low-density a-InGaZnO$_{4}$ model with ρ = 5.53 g·cm⁻³, mean spectrum of 8 random O atoms, defect-free, quenched sample 7, 1 eV broadening, energy scale calibrated to ZnO's measured peak by r2SCAN with half a core hole (remark: not checked against measurements; a learned potential made the glass) → oxygen K-shell absorption cross-section σ at the spectrum's only peak 0.97 Mb
amorphous In-Ga-Zn oxide (In:Ga:Zn = 1:4:1), O atom (neighbours Ga at 1.88 Å (which has 4 O), Zn at 2.03 Å (4 O), Zn at 2.03 Å (4 O), In at 2.14 Å (6 O)), defect-free, quenched sample 1, 1 eV broadening, energy scale calibrated to ZnO's measured peak by r2SCAN with a full core hole (remark: not checked against measurements; a learned potential made the glass) → O K-edge XAS peak cross-section (1st of 2 peaks) 1.25 Mb, O K-edge XAS peak cross-section (peak 2 of 2) 0.85 Mb
amorphous ternary oxide containing indium and gallium in a mole ratio of 3 to 1, O atom (neighbours Ga at 1.81 Å (which has 4 O), In at 2.09 Å (5 O), In at 2.13 Å (6 O)), defect-free, quenched sample 5, 1 eV broadening, energy scale calibrated to ZnO's measured peak by r2SCAN with a full core hole (remark: not checked against measurements; a learned potential made the glass) → O K-edge XAS peak cross-section (1st of 3 peaks) 0.90 Mb, O K-edge XAS peak cross-section (peak 2 of 3) 1.08 Mb, O K-edge absorption cross section at the 3rd of 3 peaks 0.58 Mb
amorphous In-Ga-Zn oxide (In:Ga:Zn = 2:3:1), O atom (neighbours Ga at 1.84 Å (which has 4 O), Ga at 1.97 Å (4 O), In at 2.20 Å (5 O), In at 2.29 Å (6 O)), defect-free, quenched sample 6, 1 eV broadening, energy scale calibrated to ZnO's measured peak by r2SCAN with half a core hole (remark: not checked against measurements; a learned potential made the glass) → O K-edge XAS peak cross-section (1st of 3 peaks) 1.06 Mb, O K-edge XAS peak cross-section (peak 2 of 3) 1.59 Mb, O K-edge absorption cross section at the 3rd of 3 peaks 0.52 Mb